At the DFT-HSE06 level, a bismuth atom occupying an indium lattice site in cubic indium(III) oxide (charge +1, spin 1/2, on the In site with 6 O at a mean 2.19 Å, about C2 symmetry, nucleus: Bi with 6 O at 2.17 to 2.25 Å, part of the defect and with the most spin) (remark: the isotropic part lacks core polarization) shows an A_iso(²⁰⁹Bi) of 26345 MHz and a b for ²⁰⁹Bi (A∥ = a + 2b) of 10.5 MHz.

At the DFT-HSE06 level, a bismuth atom occupying an yttrium lattice site in cubic yttria (charge -3, spin 1/2, on the Y site with 6 O at a mean 2.28 Å, about C1 symmetry, nucleus: Bi with 2 O at 2.36 to 2.41 Å, part of the defect and with the most spin) (remark: this charge is never the stable one; the isotropic part lacks core polarization) shows an A_iso(²⁰⁹Bi) of -1365 MHz and a b for ²⁰⁹Bi (A∥ = a + 2b) of 624 MHz.